Calculated properties

Calculations on monoclinic Nb2W4IrPt (No. 6) with PET-OMat-S (machine-learned potential) yield a shear modulus (Hill average) of 106.2 GPa, a Young's modulus (Hill average) of 280.4 GPa, a highest zone-centre vibration of the computed cell of 298.2 cm⁻¹, a Poisson's ratio (Hill average) of 0.321, a longitudinal speed of sound in a polycrystal of 4.930 km/s and a transverse speed of sound in a polycrystal of 2.532 km/s.
Calculations on an ultrathin sheet of Sb2SeTe2 with r2SCAN+D3(BJ) (remark: doubtful) yield an ionization potential of 5.0 eV.